Calculated properties

cubic Ni in No. 225, suspended (100)-oriented film, 1.21 nm in thickness,, 7-layer slab by r2SCAN on rescaled PBEsol geometries (remark: this method missed its lab check on elements' work functions) -> WF 4.96 eV
single Re atom on S-deficient freestanding monolayer 1H-NbS2, one S atom removed from the top surface, where the adatom comes to rest from above, 2D periodic sheet model with 47 atoms by rev-vdW-DF2 -> WF, atom side 5.90 eV
orthorhombic Ni2Si in No. 62, suspended (010)-oriented film, 0.37 nm in thickness,, 2-layer slab by PBEsol on rescaled r2SCAN geometries (remark: this method missed its lab check on elements' work functions) -> WF 4.89 eV
Re in P63/mmc, free-standing 0.97 nm diameter [2-1-10] nanowire, 14 atoms per repeat by RPBE on rescaled r2SCAN geometries (remark: this method missed its lab check on elements' work functions) -> WF 4.50 eV
(100) face of cubic TaN carrying 20.8 adsorbed hydrogen atoms per nm², with no adsorbates beforehand, surface unit cell of 0.77 nm² by RPBE//r2SCAN+rVV10 (remark: a rebuilt layer, which a real surface needn't reach; r2SCAN+rVV10's magnetism here may be an artefact; the slab may be too thin; the starting surface has a lower form) -> work function (WF) 4.18 eV, ΔWF vs. unmodified surface 1.24 eV
PdSi in Pnma, free-standing 0.61 nm diameter [001] nanowire, 12 atoms per repeat, as Pd6Si6 by RPBE on rescaled r2SCAN geometries (remark: this method missed its lab check on elements' work functions) -> WF 4.68 eV
Ru2Al3 in I4/mmm, free-standing 0.47 nm diameter [100] nanowire, 4 atoms per repeat, as Al2Ru2 by PBEsol on rescaled r2SCAN geometries (remark: this method missed its lab check on elements' work functions) -> WF 3.89 eV
NH2 adsorbed on Al/Ru-terminated RuAl(110), 1.01 nm² surface supercell by rev-vdW-DF2 -> electron work function at a surface coverage of 13.8 nm⁻² 2.83 eV, mean net charge per adsorbate from Bader analysis, coverage 13.8 per nm² -0.53 e
initially bare Si-Co-Si-trilayer-terminated CoSi2(111) after adsorption of 16.4 S per nm², surface unit cell of 1.10 nm² by r2SCAN+rVV10 (remark: a rebuilt layer, which a real surface needn't reach) -> work function (WF) 5.35 eV, ΔWF vs. unmodified surface 0.02 eV
initially clean Ru(10-10) after adsorption of 26.2 H atoms per nm², surface unit cell of 0.92 nm² by r2SCAN+rVV10 (remark: r2SCAN+rVV10's magnetism here may be an artefact; this method missed its lab check on level shifts) -> work function (WF) 4.95 eV, ΔWF vs. unmodified surface 0.08 eV
initially clean W(100) after adsorption of 15.0 F atoms per nm², surface unit cell of 0.80 nm² by r2SCAN+rVV10 (remark: r2SCAN+rVV10's magnetism here may be an artefact; this method missed its lab check on level shifts) -> work function (WF) 6.52 eV, ΔWF vs. unmodified surface 2.09 eV
tetragonal Pt2Si in No. 139, freestanding nanowire (growth direction [001], diameter 0.77 nm), modeled as a periodic Pt12Si6 cell of 18 atoms by RPBE on rescaled r2SCAN geometries (remark: this method missed its lab check on elements' work functions; run without spin, though it may be magnetic) -> WF 4.74 eV
initially bare ZrN(100) with 2.4 × 10¹⁴ N cm⁻² replaced by O, surface unit cell of 0.84 nm² by rev-vdW-DF2//r2SCAN+rVV10 -> work function (WF) 2.80 eV, ΔWF vs. unmodified surface 0.08 eV
tetragonal NbP in No. 109, suspended (100)-oriented film, 1.84 nm in thickness,, 11-layer slab by r2SCAN (remark: this method missed its lab check on elements' work functions; magnetic here, unlike the bulk, perhaps spuriously) -> WF 4.69 eV
initially bare Nb(110), after adsorbing 19.6 N per nm², 0.92 nm² cell by r2SCAN+rVV10 (remark: this method missed its lab check on level shifts) -> work function (WF) 4.72 eV, ΔWF vs. unmodified surface 0.03 eV
cubic AuAl2 in No. 225, suspended (110)-oriented film, 1.49 nm in thickness,, 7-layer slab by RPBE on rescaled r2SCAN geometries (remark: this method missed its lab check on elements' work functions) -> WF 4.45 eV
initially bare Mo(100), after adsorbing 1.3 H per nm², 0.79 nm² cell by r2SCAN+rVV10 (remark: r2SCAN+rVV10's magnetism here may be an artefact; this method missed its lab check on level shifts) -> work function (WF) 4.28 eV, ΔWF vs. unmodified surface 0.13 eV
Ta in Im-3m, free-standing 1.54 nm diameter [110] nanowire, 48 atoms per repeat by PBEsol on rescaled r2SCAN geometries (remark: this method missed its lab check on elements' work functions) -> WF 3.96 eV
Al/Cu-terminated η2-CuAl(001) slab (axes b < c < a) with adsorbed CH3CH(CH2)CH3, 1.23 nm² surface supercell by rev-vdW-DF2 -> electron work function at a surface coverage of 0.8 nm⁻² 4.05 eV, mean net charge per adsorbate from Bader analysis, coverage 0.8 per nm² -0.75 e, electron work function at a surface coverage of 1.6 nm⁻² 4.06 eV, mean net charge per adsorbate from Bader analysis, coverage 1.6 per nm² -0.75 e, electron work function at a surface coverage of 2.4 nm⁻² 4.04 eV, mean net charge per adsorbate from Bader analysis, coverage 2.4 per nm² -0.74 e
hexagonal Co in No. 194, suspended (0001)-oriented film, 0.79 nm in thickness,, 4-atomic-layer slab, ordered O adsorption on the top side at a coverage of 9.6 × 10¹⁴ atoms/cm² by r2SCAN on rescaled PBEsol geometries (remark: this method missed its lab check on elements' work functions) -> electron work function W, mean of the top and bottom sides 5.60 eV
hexagonal TaSi2 in No. 180, suspended (10-11)-oriented film, 0.43 nm in thickness,, 11 atomic planes, both surfaces truncated at the Si plane 0.67 Å above the next Si plane by PBEsol on rescaled r2SCAN geometries (remark: this method missed its lab check on elements' work functions) -> WF 4.97 eV
cubic Mo3Al in No. 223, suspended (100)-oriented film, 1.42 nm in thickness,, 11-layer slab, Al/Mo-terminated on both sides by RPBE on rescaled r2SCAN geometries (remark: this method missed its lab check on elements' work functions) -> WF 4.48 eV
Cu3Al in Pmmn, free-standing 0.64 nm thick (010) film, with the a axis shorter than b, 5 atomic layers, both faces Al/Cu-terminated by PBEsol on rescaled r2SCAN geometries (remark: this method missed its lab check on elements' work functions) -> WF 4.50 eV
hexagonal Ti in No. 194, suspended (0001)-oriented film, 5.1 nm in thickness,, 22-layer slab by PBEsol on rescaled r2SCAN geometries (remark: this method missed its lab check on elements' work functions) -> WF 4.52 eV
Os2Al3 in I4/mmm, free-standing 0.88 nm thick (110) film, 4 atomic layers by PBEsol on rescaled r2SCAN geometries (remark: this method missed its lab check on elements' work functions) -> WF 4.87 eV
initially clean Rh(111) after adsorption of 5.4 N atoms per nm², surface unit cell of 0.75 nm² by rev-vdW-DF2//r2SCAN+rVV10 (remark: r2SCAN+rVV10 missed its lab check on level shifts; r2SCAN+rVV10's magnetism here may be an artefact) -> work function (WF) 5.91 eV, ΔWF vs. unmodified surface 0.46 eV
TaAs in I41md, free-standing 0.59 nm thick (001) film, 4 atomic layers, unlike faces with the top one Ta-terminated, with 8.4 H atoms/nm² adsorbed in an ordered layer on the top face by PBEsol on rescaled r2SCAN geometries (remark: this method missed its lab check on elements' work functions) -> electron work function W, mean of the top and bottom sides 5.14 eV